| Compound | Symmetry | Functional | Remark | ΔE_mix vs. Fm-3m Cu7Si and Fm-3m Cu7Ge [meV per atom] |
|---|---|---|---|---|
| Cu21SiGe2 | Immm | GFN1-xTB (tight binding) | doubtful: it includes the strain energy of another functional's geometry | -9.618 |